ThRuH3 [Cmcm] / r2SCAN / Fermi-level DOS projected onto Th 6d orbitals (per eV per Th atom) 0.24 / Fermi-level DOS projected onto Th 5f orbitals (per eV per Th atom) 0.072 / Fermi-level DOS projected onto Ru 4d orbitals (per eV per Ru atom) 0.28 / Fermi-level DOS projected onto H 1s orbitals (per eV per H atom) 0.016
Y4ScIn2 [R-3m] / r2SCAN / Fermi-level DOS projected onto Y 4d orbitals (per eV per Y atom) 0.95 / Fermi-level DOS projected onto Sc 3d orbitals (per eV per Sc atom) 1.14 / Fermi-level DOS projected onto In 5s orbitals (per eV per In atom) 0.006 / Fermi-level DOS projected onto In 5p orbitals (per eV per In atom) 0.14
Ag3Ti3S8 [R-3m] / r2SCAN / Fermi-level DOS projected onto Ag 4d orbitals (per eV per Ag atom) 0.28 / Fermi-level DOS projected onto Ti 3d orbitals (per eV per Ti atom) 0.25 / Fermi-level DOS projected onto S 3p orbitals (per eV per S atom) 0.37
LaPdGa2 [R-3m] / r2SCAN / Fermi-level DOS projected onto La 5d orbitals (per eV per La atom) 0.60 / Fermi-level DOS projected onto La 4f orbitals (per eV per La atom) 0.082 / Fermi-level DOS projected onto Pd 4d orbitals (per eV per Pd atom) 0.21 / Fermi-level DOS projected onto Ga 4s orbitals (per eV per Ga atom) 0.029 / Fermi-level DOS projected onto Ga 4p orbitals (per eV per Ga atom) 0.41
La12Ru6In [Im-3] / r2SCAN / Fermi-level DOS projected onto La 5d orbitals (per eV per La atom) 0.83 / Fermi-level DOS projected onto La 4f orbitals (per eV per La atom) 0.082 / Fermi-level DOS projected onto Ru 4d orbitals (per eV per Ru atom) 0.58 / Fermi-level DOS projected onto In 5s orbitals (per eV per In atom) 0.080 / Fermi-level DOS projected onto In 5p orbitals (per eV per In atom) 0.56
ScTiNi4Ga2 [P-6m2] / r2SCAN / Fermi-level DOS projected onto Sc 3d orbitals (per eV per Sc atom) 0.68 / Fermi-level DOS projected onto Ti 3d orbitals (per eV per Ti atom) 1.28 / Fermi-level DOS projected onto Ni 3d orbitals (per eV per Ni atom) 0.44 / Fermi-level DOS projected onto Ga 4s orbitals (per eV per Ga atom) 0.026 / Fermi-level DOS projected onto Ga 4p orbitals (per eV per Ga atom) 0.64
Zr3Nb3Ru10B4 [Amm2] / r2SCAN / Fermi-level DOS projected onto Zr 4d orbitals (per eV per Zr atom) 0.17 / Fermi-level DOS projected onto Nb 4d orbitals (per eV per Nb atom) 0.33 / Fermi-level DOS projected onto Ru 4d orbitals (per eV per Ru atom) 0.18 / Fermi-level DOS projected onto B 2p orbitals (per eV per B atom) 0.10
La2Au5Zn3 [Ibam] / r2SCAN / Fermi-level DOS projected onto La 5d orbitals (per eV per La atom) 0.99 / Fermi-level DOS projected onto La 4f orbitals (per eV per La atom) 0.12 / Fermi-level DOS projected onto Au 5d orbitals (per eV per Au atom) 0.063 / Fermi-level DOS projected onto Zn 3d orbitals (per eV per Zn atom) 0.008
Sc2HfPd3 [Cmmm] / r2SCAN / Fermi-level DOS projected onto Sc 3d orbitals (per eV per Sc atom) 0.84 / Fermi-level DOS projected onto Hf 5d orbitals (per eV per Hf atom) 0.91 / Fermi-level DOS projected onto Pd 4d orbitals (per eV per Pd atom) 0.22
LaAgIn [P-62m] / r2SCAN / Fermi-level DOS projected onto La 5d orbitals (per eV per La atom) 0.86 / Fermi-level DOS projected onto La 4f orbitals (per eV per La atom) 0.074 / Fermi-level DOS projected onto Ag 4d orbitals (per eV per Ag atom) 0.045 / Fermi-level DOS projected onto In 5s orbitals (per eV per In atom) 0.024 / Fermi-level DOS projected onto In 5p orbitals (per eV per In atom) 0.45
TaNb4Ga3 [I4/mcm] / r2SCAN / Fermi-level DOS projected onto Ta 5d orbitals (per eV per Ta atom) 0.61 / Fermi-level DOS projected onto Nb 4d orbitals (per eV per Nb atom) 0.82 / Fermi-level DOS projected onto Ga 4s orbitals (per eV per Ga atom) 0.017 / Fermi-level DOS projected onto Ga 4p orbitals (per eV per Ga atom) 0.13
Sr3Rh3As2 [Pnma] / r2SCAN / Fermi-level DOS projected onto Sr 4d orbitals (per eV per Sr atom) 0.26 / Fermi-level DOS projected onto Rh 4d orbitals (per eV per Rh atom) 0.38 / Fermi-level DOS projected onto As 4s orbitals (per eV per As atom) 0.022 / Fermi-level DOS projected onto As 4p orbitals (per eV per As atom) 0.23
L10 silver antimony ditelluride / r2SCAN+rVV10 / Fermi-level DOS projected onto Ag 4d orbitals (per eV per Ag atom) 0.11 / Fermi-level DOS projected onto Sb 5s orbitals (per eV per Sb atom) 0.029 / Fermi-level DOS projected onto Sb 5p orbitals (per eV per Sb atom) 0.48 / Fermi-level DOS projected onto Te 5s orbitals (per eV per Te atom) 0.029 / Fermi-level DOS projected onto Te 5p orbitals (per eV per Te atom) 0.32
HfTi2Te4 [C2/m] / r2SCAN+rVV10 / Fermi-level DOS projected onto Hf 5d orbitals (per eV per Hf atom) 0.57 / Fermi-level DOS projected onto Ti 3d orbitals (per eV per Ti atom) 0.91 / Fermi-level DOS projected onto Te 5s orbitals (per eV per Te atom) 0.006 / Fermi-level DOS projected onto Te 5p orbitals (per eV per Te atom) 0.061
Ni3PdPt12 [P4/mmm] / r2SCAN / Fermi-level DOS projected onto Ni 3d orbitals (per eV per Ni atom) 1.81 / Fermi-level DOS projected onto Pd 4d orbitals (per eV per Pd atom) 0.99 / Fermi-level DOS projected onto Pt 5d orbitals (per eV per Pt atom) 1.09
Ca3Pt4Ga7 [C2/m] / r2SCAN / Fermi-level DOS projected onto Ca 3d orbitals (per eV per Ca atom) 0.26 / Fermi-level DOS projected onto Pt 5d orbitals (per eV per Pt atom) 0.21 / Fermi-level DOS projected onto Ga 4s orbitals (per eV per Ga atom) 0.054 / Fermi-level DOS projected onto Ga 4p orbitals (per eV per Ga atom) 0.33